First-principles data

Q: What does harmonic transition-state theory on r2SCAN+rVV10//rev-vdW-DF2 give for the surface reaction CH3C(CH2)CHC(CH3)CH2O(ads) + O(ads) → CH3C(CH)CHC(CH3)CH2O(ads) + OH(ads) on Ru(0001) (remark: the same calculation in rev-vdW-DF2 missed its lab check on barriers)?
A: The common logarithm of the rate constant of the forward reaction in s⁻¹ per site, at 200 °C and unit coverages is -1.6, the common logarithm of the rate constant of the forward reaction in s⁻¹ per site, at 300 °C and unit coverages is 1.1, the common logarithm of the rate constant of the forward reaction in s⁻¹ per site, at 400 °C and unit coverages is 3.0 and the lg(k_rev/s⁻¹) at 300 °C, site-normalised, unit coverages is 2.5.

Task: estimate the harmonic transition-state theory on RPBE//rev-vdW-DF2 result for the reaction RhCl(PF3)2* → Rh(PF3)2* + Cl* on Rh(111) precovered with 6.4 CH3 per nm² (1.57 nm² cell) (remark: the saddle has no imaginary mode on a rigid slab; may be too fast, as any rise to the separated fragments isn't counted).
Answer: log10(k_f/s⁻¹) at 200 °C 10.3, log10(k_f/s⁻¹) at 300 °C 10.8, log10(k_f/s⁻¹) at 400 °C 11.1 and common logarithm of the reaction probability per surface collision from the gas phase at 300 °C, layer blocking not included -3.9

Q: What does harmonic transition-state theory on r2SCAN+rVV10//rev-vdW-DF2 give for the reaction SiClN(CH3)2* → N(CH3)2* + SiCl* on Si-terminated NiSi2(111) (remark: the same calculation in rev-vdW-DF2 missed its lab check on barriers)?
A: The log10(k_f/s⁻¹) at 200 °C is 8.5, the log10(k_f/s⁻¹) at 300 °C is 9.4, the log10(k_f/s⁻¹) at 400 °C is 10.1 and the lg(k_rev/s⁻¹) at 300 °C, site-normalised, unit coverages is 10.5.

Task: estimate the harmonic transition-state theory on rev-vdW-DF2 result for the reaction SiBrCl2* → SiBrCl* + Cl* on Si-terminated NbSi2(10-12) (remark: this method missed its lab check on barriers).
Answer: log10(k_f/s⁻¹) at 200 °C 10.2, log10(k_f/s⁻¹) at 300 °C 10.6, log10(k_f/s⁻¹) at 400 °C 10.9 and lg(k_rev/s⁻¹) at 300 °C, site-normalised, unit coverages 7.9

Q: What does harmonic transition-state theory on r2SCAN+rVV10//rev-vdW-DF2 give for the reaction Mo(N(CH3)2)* → Mo(CH3NCH2)* + H* on Mo(111) (remark: the same calculation in rev-vdW-DF2 missed its lab check on barriers; the barrier may be too low, as DFT didn't follow the whole path)?
A: The log10(k_f/s⁻¹) at 200 °C is 8.2, the log10(k_f/s⁻¹) at 300 °C is 9.0, the log10(k_f/s⁻¹) at 400 °C is 9.6 and the lg(k_rev/s⁻¹) at 300 °C, site-normalised, unit coverages is 6.9.

Task: estimate the harmonic transition-state theory on rev-vdW-DF2 result for the reaction Al(CH3)2(Cp)* → Al(CH3)2* + (Cp)* on Al-terminated θ-CuAl2(001) (remark: this method missed its lab check on barriers; DFT didn't follow the whole path).
Answer: log10(k_f/s⁻¹) at 200 °C 11.1, log10(k_f/s⁻¹) at 300 °C 11.4, log10(k_f/s⁻¹) at 400 °C 11.6, lg(k_rev/s⁻¹) at 300 °C, site-normalised, unit coverages 7.5 and log10 of the fraction of gas-phase collisions with the surface that lead to reaction at 300 °C -0.2

Q: What does harmonic transition-state theory on rev-vdW-DF2 give for MoBr2* dissociation into MoBr* and Br* on the Si-terminated (112) surface of tetragonal MoSi2 with 12.1 preadsorbed O atoms per nm² (supercell area of 1.24 nm²) (remark: this method missed its lab check on clean surfaces' barriers; the surface itself rearranges; a bond is so stretched that an adsorbate may be little more than its pieces; the layer has a lower arrangement that the search missed; the saddle has no imaginary mode on a rigid slab; may include a further rebuilding of the surface)?
A: The log10(k_f/s⁻¹) at 200 °C is 4.2, the log10(k_f/s⁻¹) at 300 °C is 5.7 and the log10(k_f/s⁻¹) at 400 °C is 6.7.

Task: estimate the harmonic transition-state theory on r2SCAN+rVV10//rev-vdW-DF2 result for the reaction Al(CH3CH(CH2)CH3)2(iPr-amd)* → Al(CH3CH(CH2)CH3)2* + iPr-amd* on Al/Ni-terminated NiAl(110) (iPr-amd: N,N'-diisopropylacetamidinate) (remark: the same calculation in rev-vdW-DF2 missed its lab check on barriers; a much lower path may exist; only an estimate, as no saddle converged).
Answer: log10(k_f/s⁻¹) at 200 °C -4.0, log10(k_f/s⁻¹) at 300 °C -1.4, log10(k_f/s⁻¹) at 400 °C 0.5, lg(k_rev/s⁻¹) at 300 °C, site-normalised, unit coverages -5.1 and log10 of the fraction of gas-phase collisions with the surface that lead to reaction at 300 °C -10.4

Q: What does harmonic transition-state theory on rev-vdW-DF2 give for the reaction SiCH2CHCH2* → CH2CHCH2* + Si* on Si-terminated PtSi(011) (axes b < a < c) (remark: this method missed its lab check on barriers)?
A: The log10(k_f/s⁻¹) at 200 °C is 6.4, the log10(k_f/s⁻¹) at 300 °C is 7.7, the log10(k_f/s⁻¹) at 400 °C is 8.6 and the lg(k_rev/s⁻¹) at 300 °C, site-normalised, unit coverages is 8.9.

Task: estimate the harmonic transition-state theory on RPBE//rev-vdW-DF2 result for the reaction Ti(N(CH3)2)2(NH3)(Cp)* → Ti(N(CH3)2)2(NH2)(Cp)* + H* on N/Ti-terminated TiN(100) (remark: the barrier may be too low, as DFT didn't follow the whole path).
Answer: log10(k_f/s⁻¹) at 200 °C 0.6, log10(k_f/s⁻¹) at 300 °C 2.6, log10(k_f/s⁻¹) at 400 °C 4.0 and lg(k_rev/s⁻¹) at 300 °C, site-normalised, unit coverages 1.6

Task: estimate the harmonic transition-state theory on r2SCAN+rVV10//rev-vdW-DF2 result for the reaction TiCl* + H* → Ti* + HCl* on Si-terminated C49-TiSi2(021) (axes a < c < b) (remark: the same calculation in rev-vdW-DF2 missed its lab check on barriers).
Answer: common logarithm of the rate constant of the forward reaction in s⁻¹ per site, at 200 °C and unit coverages -15.0, common logarithm of the rate constant of the forward reaction in s⁻¹ per site, at 300 °C and unit coverages -10.1, common logarithm of the rate constant of the forward reaction in s⁻¹ per site, at 400 °C and unit coverages -6.6 and lg(k_rev/s⁻¹) at 300 °C, site-normalised, unit coverages 11.4

Q: What does harmonic transition-state theory on rev-vdW-DF2 give for the splitting of surface-bound MoO(NH)Cl2 into surface-bound Mo(NH)Cl2 and one oxygen adatom on the (001) face of beta-Mo2N terminated by molybdenum and nitrogen (remark: this method missed its lab check on barriers; the program warned about an electronic state)?
A: The log10(k_f/s⁻¹) at 200 °C is -4.9, the log10(k_f/s⁻¹) at 300 °C is -1.6, the log10(k_f/s⁻¹) at 400 °C is 0.7 and the lg(k_rev/s⁻¹) at 300 °C, site-normalised, unit coverages is 5.8.